{"compound": "O vacancy plus H close to the interface between monoclinic-phase HfO2(001) and amorphous SiO2", "system": "d = 5.9 Å from interface 1 into m-HfO2", "method": "DFT (r2SCAN)", "remark": "one site in one model; includes a wider rearrangement of the stack; its depth differs with its charge; not checked against measurements", "binding energy E_b referenced to an isolated H atom, positive for a bound state, with the defect charge unchanged at -1 [eV]": 2.98, "binding energy (positive if bound) relative to a free H atom (Fermi level at the CBM of monoclinic HfO2) [eV]": 2.98}
{"compound": "rutile tin dioxide", "system": "substitutional Os impurity at the Sn site, charge +3, spin 1/2, about D2h symmetry, nucleus: Sn with 6 O at 2.05 to 2.12 Å, 5.87 Å from the atom with the most spin, mean of 4 alike", "method": "DD-PBE0 on HSE06 geometries", "Voronoi spin population of the atom [electrons]": 0.001}